Computed values

transition-state theory on rev-vdW-DF2//r2SCAN+rVV10 (no better than guessing on published processes) gives the initial uptake of MoCl5 with no inhibitor on bare Mo(110) versus β-Si3N4(0001) with 6.0 Si-H and 6.0 NH per nm² (precursor at 10 Pa) (remark: this method missed its lab check on sticking probabilities; first steps on ideal surfaces, not a film's selectivity; this approach missed its lab check on selectivity; uptake on H-terminated Si3N4 is rough; uptake on Mo(110) may be too high) a log10 of the uptake rate on Mo(110) over that on H-terminated Si3N4 at 250 °C of 10.7, a log10 of the uptake rate on Mo(110) over that on H-terminated Si3N4 at 400 °C of 9.2 and a log10 of the uptake rate on Mo(110) over that on H-terminated Si3N4 at 550 °C of 8.2.